gas-phase protolysis Ni(CH2CHCH2)Cp + (CH3)3CNH2 → Ni((CH3)3CNH)Cp + CH3CHCH2 by PBE0-D3(BJ)//ωB97X-D3(BJ) (remark: the same calculation in ωB97M-V missed its lab check on activation energies) -> ΔH‡ (298 K, triplet path, vs. separated reactants) 72.8 kJ mol⁻¹
vapor-phase ligand metathesis of Mo(CH3)F5 with Al(CH3)3 giving Mo(CH3)2F4 and Al(CH3)2F by r²SCAN-D4//ωB97X-D3(BJ) (ωB97X-V for some structures) (remark: not checked against measurements) -> enthalpy of activation at 298 K (singlet pathway, from separated reactants) -51.9 kJ mol⁻¹
gas-phase reaction Bi(iPr)3 → BiH(iPr)2 + propene by r²SCAN-D4//ωB97M-V (remark: not checked against measurements) -> enthalpy of activation at 298 K (one step) 195.0 kJ mol⁻¹
gas-phase protolysis Ni(EtCp)2 + N2H4 → Ni(NH2NH)(EtCp) + EtCpH, EtCpH: 1-ethylcyclopentadiene by r²SCAN-D4//ωB97X-D3(BJ) (remark: the same calculation in ωB97M-V missed its lab check on activation energies) -> ΔH‡ (298 K, triplet path, vs. separated reactants) 104.1 kJ mol⁻¹
the gas-phase protolysis WCl6 + PH3 → W(PH2)Cl5 + HCl by r²SCAN-D4//ωB97X-D3(BJ) (remark: the same calculation in ωB97M-V missed its lab check on activation energies) -> enthalpy of activation at 298 K (singlet pathway, from separated reactants) 131.1 kJ mol⁻¹